wurtzite-structure Al<sub>0.67</sub>Sc<sub>0.33</sub>N with 50% of its cation sites occupied by Ga, fully relaxed, single Ga<sub>24</sub>Sc<sub>16</sub>Al<sub>8</sub>N<sub>48</sub> SQS by LDA → open-circuit LA velocity along c, v<sub>L</sub>^D 7.33 km/s
Ca-Zr co-doped wurtzite AlN with 8.33% Ca and 8.33% Zr on the cation sites, (0001) film, biaxial strain ε = -1%, one quasi-random cation arrangement in an Al<sub>40</sub>Ca<sub>4</sub>Zr<sub>4</sub>N<sub>48</sub> cell by r2SCAN (remark: not checked against measurements) → open-circuit LA velocity along c, v<sub>L</sub>^D 9.70 km/s
wurtzite-structure GaN with 33.3% of its cation sites occupied by Lu, (0001) film, biaxial strain ε = -1%, one quasi-random cation arrangement in a Ga<sub>32</sub>Lu<sub>16</sub>N<sub>48</sub> cell by r2SCAN+rVV10 (remark: not checked against measurements) → open-circuit LA velocity along c, v<sub>L</sub>^D 5.82 km/s
wurtzite-structure AlN with 16.7% of its cation sites occupied by Y, (0001) film, biaxial strain ε = -2%, one quasi-random cation arrangement in an Al<sub>40</sub>Y<sub>8</sub>N<sub>48</sub> cell by PBEsol (remark: not checked against measurements) → open-circuit LA velocity along c, v<sub>L</sub>^D 9.26 km/s
Ga-Y co-doped wurtzite AlN with 8.33% Ga and 8.33% Y on the cation sites, fully relaxed, single Al<sub>40</sub>Ga<sub>4</sub>Y<sub>4</sub>N<sub>48</sub> SQS by PBEsol → open-circuit LA velocity along c, v<sub>L</sub>^D 9.49 km/s
wurtzite-structure AlN with 4.17% of its cation sites occupied by Lu, fully relaxed, single Al<sub>46</sub>Lu<sub>2</sub>N<sub>48</sub> SQS by r2SCAN → open-circuit LA velocity along c, v<sub>L</sub>^D 10.22 km/s
B-Lu co-doped wurtzite AlN with 16.7% B and 16.7% Lu on the cation sites, fully relaxed, single Al<sub>32</sub>B<sub>8</sub>Lu<sub>8</sub>N<sub>48</sub> SQS by PBEsol → open-circuit LA velocity along c, v<sub>L</sub>^D 7.18 km/s
In-Gd co-doped wurtzite AlN with 4.17% In and 4.17% Gd on the cation sites, fully relaxed, single Al<sub>44</sub>In<sub>2</sub>Gd<sub>2</sub>N<sub>48</sub> SQS by PBEsol → open-circuit LA velocity along c, v<sub>L</sub>^D 9.63 km/s
Ca-Zr co-doped wurtzite GaN with 8.33% Ca and 8.33% Zr on the cation sites, (0001) film, biaxial strain ε = -2%, one quasi-random cation arrangement in a Ga<sub>40</sub>Ca<sub>4</sub>Zr<sub>4</sub>N<sub>48</sub> cell by r2SCAN (remark: not checked against measurements) → open-circuit LA velocity along c, v<sub>L</sub>^D 7.59 km/s
Zn-W co-doped wurtzite AlN with 12.5% Zn and 4.17% W on the cation sites, fully relaxed, single Al<sub>40</sub>Zn<sub>6</sub>W<sub>2</sub>N<sub>48</sub> SQS by HSE06 → open-circuit LA velocity along c, v<sub>L</sub>^D 9.22 km/s
Mg-Si co-doped wurtzite AlN with 16.7% Mg and 16.7% Si on the cation sites, (0001) film, biaxial strain ε = +2%, one quasi-random cation arrangement in an Al<sub>32</sub>Mg<sub>8</sub>Si<sub>8</sub>N<sub>48</sub> cell by r2SCAN+rVV10 (remark: not checked against measurements) → open-circuit LA velocity along c, v<sub>L</sub>^D 10.29 km/s
wurtzite AlN with B on 16.7% of the cation sites, (0001) film at -3% biaxial strain, one quasi-random Al40B8N48 cell by r2SCAN+rVV10 (remark: not checked against measurements; linear only in small strains) → open-circuit LA velocity along c, v<sub>L</sub>^D 10.98 km/s